Simulation summary

Mg<sub>6</sub>AlSn (space group P-6m2, no. 187), Ag at the Mg position (site 2 of 2), on 1 of 18 sublattice sites by DFT (PBE) → density of states within about 0.4 eV of the Fermi level 0.423 states/eV per atom
6R-CaSi<sub>2</sub> by DFT (PBEsol) → density of states within about 0.4 eV of the Fermi level 0.187 states/eV per atom